When the reaction Ru(acac)2(CO)2* + O* → Ru(acac)(CO)2* + CH3C(O)2CHC(CH3)O* on Ru(10-15) precovered with 5.9 O per nm² (1.69 nm² cell, acac: acetylacetonate) is calculated with rev-vdW-DF2 (remark: the barrier may be too high, as the path starts above the reactants' lowest state; the saddle has no imaginary mode on a rigid slab; the layer rearranges into a higher form than its reference, and a lower one may exist; the search may have missed a lower arrangement of the layer; DFT didn't follow the whole path), the TS Ru···O distance (bond cleavage) is 2.25 Å, the dTS(C-O), forming bond is 2.82 Å, the Q_ads^TS (Bader, net) is -1.80 e and the ZPE correction to Ea,fwd is -0.07 eV.